{"formula": "CuSi2P3", "sg": "Imm2", "case": "3 GPa", "xc": "GGA-PBEsol", "remark": "without LO-TO splitting", "highest Γ-point phonon frequency [cm⁻¹]": 534}